First-principles data

We ran GGA-PBEsol on Ga2BiSbO8 [Immm] (cell parameters taken from Al2BiSbO8) and found that its calculated band gap is 0.37 eV.

We ran HSE06 hybrid DFT on Ba2AgAs [R-3m] and found that its calculated band gap is 1.14 eV.

When Na2YBiTe4 [P2/m] (-2% biaxial strain in the (100) plane) is calculated with DFT-LDA, the calculated band gap is 1.29 eV.

When Mg2SnO4 [Cmc2_1] (under 5 GPa pressure) is calculated with r2SCAN meta-GGA, the calculated band gap is 3.61 eV.